formula & space group & system & functional & remark & result \\
\hline
MgZnSn$_2$As$_4$ & I$\bar{4}$ & Sn vacancy, 2d (0, 0.5, 0.75), growth limit minimizing the defect's ΔH$_f$ & r2SCAN+rVV10 with HSE06 band edges & - & E$_f$(q = +2, E$_F$ = E$_{VBM}$) 1.79 eV; E$_f$(q = 0, E$_F$ = E$_{VBM}$) 1.76 eV; E$_f$(q = -1, E$_F$ = E$_{VBM}$) 3.14 eV; E$_f$(q = -2, E$_F$ = E$_{VBM}$) 4.44 eV \\
BiMg2O2(PO4) & Pnma & Li on Mg's site, site 4c at 0.41 0.25 0.8, in the growth that favours it most & r2SCAN with HSE06 band edges & further charges may be stable & E$_f$(q = 0, E$_F$ = E$_{VBM}$) 1.55 eV; E$_f$(q = -1, E$_F$ = E$_{VBM}$) 2.90 eV \\
Ge$_2$As$_2$Te$_5$ & P$\bar{3}$m1 & Te vacancy, 2d position, fractional coordinates 1/3, 2/3, 0.41, growth conditions that best promote this defect & r2SCAN+rVV10 with HSE06 band edges & further charges may be stable & E$_f$(q = +2, E$_F$ = E$_{VBM}$) 0.64 eV; E$_f$(q = +1, E$_F$ = E$_{VBM}$) 0.69 eV; E$_f$(q = 0, E$_F$ = E$_{VBM}$) 1.04 eV \\
MoSeS & P$\bar{6}$m2 & Re dopant on a Mo site, 1d position, fractional coordinates 1/3, 2/3, 0.5, growth conditions that best promote this defect & r2SCAN+rVV10 with HSE06 band edges & further charges may be stable & E$_f$(q = +1, E$_F$ = E$_{VBM}$) -0.35 eV; E$_f$(q = 0, E$_F$ = E$_{VBM}$) 0.58 eV \\
YSc$_2$N$_3$ & P$\bar{3}$m1 & Mg dopant on an Y site, growth conditions most conducive to defect formation & r2SCAN with HSE06 band edges & - & E$_f$(q = 0, E$_F$ = E$_{VBM}$) 1.19 eV; E$_f$(q = -1, E$_F$ = E$_{VBM}$) 1.19 eV \\
InAl$_7$N$_8$ & Cm & In-on-Al antisite, 2a site at x = 0.09, y = 0, z = 0.67, in equilibrium with the competing phases the host would decompose into & r2SCAN with HSE06 band edges & - & E$_f$(q = 0, E$_F$ = E$_{VBM}$) 0.28 eV; E$_f$(q = -1, E$_F$ = E$_{VBM}$) 5.49 eV \\
HgCd3S4 & P-43m & Hg vacancy, in the growth that favours it most & r2SCAN+rVV10 with HSE06 band edges & further charges may be stable & E$_f$(q = +4, E$_F$ = E$_{VBM}$) 1.35 eV; E$_f$(q = +3, E$_F$ = E$_{VBM}$) 1.52 eV; E$_f$(q = +2, E$_F$ = E$_{VBM}$) 1.46 eV; E$_f$(q = 0, E$_F$ = E$_{VBM}$) 2.60 eV; E$_f$(q = -1, E$_F$ = E$_{VBM}$) 3.12 eV; E$_f$(q = -2, E$_F$ = E$_{VBM}$) 3.92 eV \\
CdI2-type NiO$_2$ & - & Li in an interstitial position, in equilibrium with the competing phases the host would decompose into & r2SCAN+rVV10 with HSE06 band edges & - & E$_f$(q = +1, E$_F$ = E$_{VBM}$) -1.44 eV; E$_f$(q = 0, E$_F$ = E$_{VBM}$) 0.96 eV \\
KSb & P2$_1$/c & H in an interstitial position, growth conditions most conducive to defect formation & r2SCAN+rVV10 with HSE06 band edges & - & E$_f$(q = +1, E$_F$ = E$_{VBM}$) 0.87 eV; E$_f$(q = 0, E$_F$ = E$_{VBM}$) 1.73 eV; E$_f$(q = -1, E$_F$ = E$_{VBM}$) 2.31 eV \\
Ag$_2$CdGeTe$_3$Se & Cm & H in an interstitial position, growth conditions most conducive to defect formation & r2SCAN+rVV10 with HSE06 band edges & further charges may be stable & E$_f$(q = +1, E$_F$ = E$_{VBM}$) 1.17 eV; E$_f$(q = -1, E$_F$ = E$_{VBM}$) 2.28 eV \\
MgCd7Te8 & F-43m & N on Te's site, site 16e at 0.12 0.12 0.12, in the growth that favours it most & r2SCAN+rVV10 with HSE06 band edges & - & E$_f$(q = +1, E$_F$ = E$_{VBM}$) 3.70 eV; E$_f$(q = 0, E$_F$ = E$_{VBM}$) 3.30 eV; E$_f$(q = -1, E$_F$ = E$_{VBM}$) 3.39 eV \\
LiSbF$_6$ & R$\bar{3}$ & O dopant on a F site, growth conditions most conducive to defect formation & r2SCAN with HSE06 band edges & - & E$_f$(q = +1, E$_F$ = E$_{VBM}$) 0.01 eV; E$_f$(q = 0, E$_F$ = E$_{VBM}$) 1.99 eV; E$_f$(q = -1, E$_F$ = E$_{VBM}$) 7.09 eV \\
InAs & - & P dopant on an As site, growth conditions most conducive to defect formation & r2SCAN+rVV10 with HSE06 band edges & - & E$_f$(q = 0, E$_F$ = E$_{VBM}$) 0.04 eV \\
CuInSeS & Cc & Mg dopant on a Cu site, growth conditions most conducive to defect formation & r2SCAN with HSE06 band edges & - & E$_f$(q = +1, E$_F$ = E$_{VBM}$) -0.28 eV; E$_f$(q = 0, E$_F$ = E$_{VBM}$) 0.71 eV \\
CdCN2 & R-3m & Si on N's site, in equilibrium with the phases into which the crystal would decompose & r2SCAN with HSE06 band edges & - & E$_f$(q = -1, E$_F$ = E$_{VBM}$) 8.65 eV \\
Tb3Cu3Sb4 & I-43d & interstitial Cu, in the growth that favours it most & r2SCAN with HSE06 band edges & - & E$_f$(q = +1, E$_F$ = E$_{VBM}$) 0.95 eV; E$_f$(q = 0, E$_F$ = E$_{VBM}$) 1.52 eV \\